compound & space group & method & optical reflectivity R at 450 nm [%] & optical reflectivity R at 550 nm [%] & optical reflectivity R at 633 nm [%] & optical reflectivity R at 650 nm [%] \\
\hline
La₂AlGe₃ & Pmm2, No. 25 & r2SCAN & 45 & 52 & 62 & 63 \\
Fe₃Ga & I4/mmm, No. 139 & r2SCAN & 51 & 52 & 55 & 55 \\